Computed values

r2SCAN gives Sc₃PdAl₃Si₂ (space group P6̄2m) a ΔE_f of -0.83 eV atom⁻¹.
r²SCAN+rVV10 gives Na₂HgS₂ (space group P2₁/c) a ΔE_f of -0.90 eV atom⁻¹.
r²SCAN+U gives Ca(VO)₂(PO₄)₂ (space group Fdd2) a ΔE_f of -2.73 eV atom⁻¹.
r2SCAN predicts that AsSe₂ (space group C2) has a ΔE_f of -0.10 eV atom⁻¹.
r2SCAN gives Pr₃PdPt₂Al₃ (space group P6̄2m) a ΔE_f of -0.98 eV atom⁻¹.
r²SCAN+rVV10 predicts that Bi2Te (space group P-3m1) has a ΔE_f of -0.15 eV atom⁻¹.
r2SCAN gives BaGaAlO₄ (space group C2) a ΔE_f of -2.88 eV atom⁻¹.
r2SCAN gives ScHf₂Sb (space group I4̄) a ΔE_f of -0.52 eV atom⁻¹.
HSE06 gives tricalcium aluminate (Ca₃Al₂O₆) (space group R3̄) a ΔE_f of -3.07 eV atom⁻¹. In the lab, Ca3Al2O6 (Pa-3) shows a formation enthalpy of -3587.8 kJ/mol (298.15 K).
r²SCAN+rVV10 predicts that Rb₃Ag₃P₂ (space group R3̄m) has a ΔE_f of -0.38 eV atom⁻¹.
r2SCAN predicts that AuBe5-type ZrCu₅ has a ΔE_f of -0.14 eV atom⁻¹.
r2SCAN gives YScS₃ (space group Pnma) a ΔE_f of -2.30 eV atom⁻¹.
r2SCAN gives Y₃GaN (space group Pm3̄m) a ΔE_f of -1.12 eV atom⁻¹.
r2SCAN gives Ca₄Ru₆O₁₉ (space group I23) a ΔE_f of -1.72 eV atom⁻¹.
r2SCAN gives monoclinic cerium disilicate a ΔE_f of -3.44 eV atom⁻¹.
r2SCAN gives CaCdSeS (space group P3m1) a ΔE_f of -1.46 eV atom⁻¹.